Simulation summary

- Si, substitutional indium next to a silicon vacancy (In_{Si}–v_{Si}), charge -2, spin 1/2, about C2h symmetry, nucleus: Si with 4 Si at 2.35 to 2.36 Å, 3.92 Å from the atom with the most spin, mean of 4 alike: HSE06 (remark: rough, as it's sensitive to the k-mesh; the isotropic part lacks core polarization) ²⁹Si isotropic hyperfine coupling constant -8.45 MHz, ²⁹Si anisotropic HFCC A_aniso (A∥ = A_iso + 2A_aniso) -2.07 MHz